Pd2Cu2Sn (C2/m, monoclinic), Ni replacing Pd, sublattice concentration 1/12
functional: hybrid DFT (HSE06)
substitution energy: 0.91 eV

Pd8Zn2As (Immm), (001) surface, 19.7 Å film
functional: SG4
electron work function: 4.86 eV

SnGe5 (P-3m1, trigonal), neutral Sn vacancy, 36-atom host supercell
functional: WC
density of states within about 0.4 eV of the Fermi energy: 0.193 states/eV per atom

Hf2S3Se, neutral S vacancy (site 3 of 6) in a sheet, 36-atom cell
functional: DFT-PBEsol
remark: doubtful
electron work function: 4.88 eV

In2GaAs3 (C2221), (110) surface, 17.0 Å film
functional: hybrid DFT (HSE06)
theoretical band gap: 1.32 eV

La4Pd2Ag5 (P2/m, monoclinic), (1 0 0) surface, 14.8 Å thick film
functional: hybrid DFT (HSE06)
density of states within about 0.2 eV of the Fermi energy: 0.647 states/eV per atom

VPd2Cu (Fmmm, orthorhombic), Mn replacing vanadium, sublattice concentration 1/8
functional: r2SCAN+rVV10
density of states within about 0.4 eV of the Fermi energy: 0.656 states/eV per atom
spin polarisation in the vicinity of the Fermi level: -5.43 %
net magnetic moment of the simulation cell (spin only): 2.12 μ_B
largest on-site spin moment: 4.192 μ_B

boron monoselenide (Fmm2, orthorhombic), 2D sheet, thickness of 3 layers
functional: GW (G₀W₀@r2SCAN)
theoretical band gap: 3.53 eV

Sc2RhZn (Fm-3m, cubic), neutral Sc-on-Zn antisite defect, 32-atom supercell, elemental reference states
functional: DFT (r2SCAN)
defect formation enthalpy ΔHf: 1.77 eV

Ti4TaN4 (I4/m, tetragonal), (1 0 0) surface, 13.3 Å thick film
functional: GAM
remark: doubtful: it includes the strain energy of another functional's geometry
surface energy per unit area: 2.11 J/m2

La2AgGa10 (C2/m, monoclinic)
functional: DFT (r2SCAN)
enthalpy of formation: -0.45 eV/atom

CdI2-type palladium ditelluride, Al replacing Pd, sublattice concentration 1/9
functional: PET-OMat-S (machine-learned potential)
substitution energy: 0.20 eV

Sc3PdGaSn (I4/mmm, tetragonal)
functional: WC
density of states within about 0.4 eV of the Fermi energy: 0.802 states/eV per atom

FePtPdNi (Amm2, orthorhombic), neutral Ni vacancy (site 1 of 2), 32-atom host supercell
functional: DFT (r2SCAN)
density of states within about 0.4 eV of the Fermi energy: 0.599 states/eV per atom
spin polarisation in the vicinity of the Fermi level: -49.94 %
net magnetic moment of the simulation cell (spin only): 38.88 μ_B
largest on-site spin moment: 3.497 μ_B

Zr8Au4Zn3Hg (Immm, orthorhombic)
functional: PET-OMAD-S (machine-learned potential)
arithmetic mean of the Voigt and Reuss shear moduli: 30.18 GPa
aggregate Young's modulus Y (VRH): 83.31 GPa
Γ-point frequency of the computational cell's topmost phonon branch: 206.2 cm⁻¹
alloy formation enthalpy from the I4/mmm parent compounds Zr2AuZn and Zr2AuHg: 2.145 meV/atom
Poisson's ratio (Voigt–Reuss–Hill average): 0.380
longitudinal acoustic velocity (polycrystalline average): 3.830 km s⁻¹

In4AlP4Sb (Imm2, orthorhombic), neutral interstitial Li atom, 30-atom supercell, elemental reference states
functional: r2SCAN+SOC
remark: doubtful: it includes the strain energy of another functional's geometry
defect formation enthalpy ΔHf: 0.33 eV

Mg4IrPtSi2 (P-6m2, hexagonal)
functional: DFT (r2SCAN)
density of states within about 0.2 eV of the Fermi energy: 0.149 states/eV per atom

Hf3Ti3CoSb2 (P-62m)
functional: MACE-MPA-0 (machine-learned potential)
arithmetic mean of the Voigt and Reuss shear moduli: 52.85 GPa
aggregate Young's modulus Y (VRH): 139.6 GPa
elastic constant C11: 199.3 GPa
elastic constant C12: 107.6 GPa
elastic constant C13: 102.0 GPa
elastic constant C33: 155.3 GPa

Ag6Al (C2/m, monoclinic), (0 0 1) surface, 18.8 Å thick film
functional: DFT (r2SCAN)
density of states within about 0.2 eV of the Fermi energy: 0.274 states/eV per atom

HfCoNiZn (F-43m, cubic)
functional: PET-OMat-S (machine-learned potential)
V/N: 13.8 Å³/atom

hafnium disulphide, Ti replacing Hf in a sheet, 25% Ti-doped
functional: hybrid DFT (HSE06)
distance between the outermost atomic planes: 2.908 Å
⟨d⟩ from the doped site to its 6 NNs: 2.450 Å
per-atom area change ΔA/A0: -2.985 %

MgHg2Zn2Te5 (R3m, rhombohedral), (11-20) surface, 4.5 Å thick film
functional: HISS
E_vac − E_CBM: 3.15 eV

Ti2Rh (I4/mmm, tetragonal), Ta replacing Ti, sublattice concentration 1/18
functional: DFT-PBEsol
density of states within about 0.4 eV of the Fermi energy: 0.614 states/eV per atom

In4PbGe3Te4 (Pm)
functional: rVV10
alloy formation enthalpy from the R-3m parent compounds InGeTe and InPbTe: -0.717 meV/atom